Simulation summary

With r²SCAN ΔSCF on r²SCAN+rVV10 geometries, we obtain for a Si atom (in ClH2Si; bonded to 2 H and Cl, and to P of the surface) of reacted SiH2Cl2 (split into ClH2Si (on P) and Cl (on In)) on pristine InP (110) facet (θ = 0.68 nm⁻²) (remark: its lab check passed, but had no case like this; other products may be lower) a Si 2p3/2 core-level binding energy (CLBE, from the surface's pre-adsorption vacuum level, aligned to one measured peak) of 106.52 eV. Calculations on a Si atom (bonded to H and 3 Cl) of intact adsorbed SiHCl3 on bare TiO2 anatase (101) surface (θ = 0.86 nm⁻²) with HSE06 ΔSCF on r²SCAN+rVV10 geometries (remark: its lab check passed, but had no case like this; at best metastable, as a reacted form is lower) yield a Si 2p3/2 core-level binding energy (CLBE, from the surface's pre-adsorption vacuum level, aligned to one measured peak) of 109.04 eV.